Computed values

- CrIr2 intermetallic in Cmcm, (001) surface, 4.2 Å thick: r2SCAN+rVV10 γ_surf 3.0 J/m²
- calcium iron oxide (Ca4FeO5) in I4/m, (100) surface, 11.0 Å thick: r2SCAN (remark: doubtful: the reference from which the result counts may be unsound) γ_surf 0.9 J/m²